Calculated properties

crystal; symmetry; method; result
Na3TiF8; Cmcm; r2SCAN shifted to the HSE06 gap; "refractive index at long wavelengths 1.47; electronic permittivity 2.15; refractive index at 589 nm 1.49; birefringence at long wavelengths 0.134; birefringence at 589 nm 0.157; Abbe number 33"
rhombohedral Sn2SbTe; R-3m; r2SCAN+rVV10; states at Fermi level with spin-orbit coupling 0.56 per eV per atom
FrTlS; Pnma; DFT-HSE06; calculated band gap 2.23 eV
rhombohedral SrCa2Pd7B2; R-3m; DFT-r2SCAN; "interband ε2 (3 eV) 8.6; interband ε2 (5 eV) 5.5"
hexagonal ZnMn4N3; P6_3/mmc; DFT-r2SCAN; "states at the Fermi level per eV per atom of its element (Zn 3d) 0.009; states at the Fermi level per eV per atom of its element (Mn 3d) 0.38; states at the Fermi level per eV per atom of its element (N 2p) 0.17"
Tutton salt Rb2Mn(SO4)2·6H2O; -; r2SCAN+U; "bulk over shear modulus 2.67; longitudinal sound speed 3.88 km/s; transverse sound speed 1.94 km/s; mean sound speed 2.17 km/s; Debye temperature 289 K; minimum lattice thermal conductivity 0.86 W/(m K)"
Hf4MnZn3; P4/mmm; DFT-r2SCAN; "states at the Fermi level per eV per atom of its element (Hf 5d) 0.52; states at the Fermi level per eV per atom of its element (Mn 3d) 0.29; states at the Fermi level per eV per atom of its element (Zn 3d) 0.011"
triclinic K2Se5S4; P1; r2SCAN+rVV10; "energy above hull 69 meV/atom; cohesive energy 2.90 eV/atom; density 3.13 g/cm³"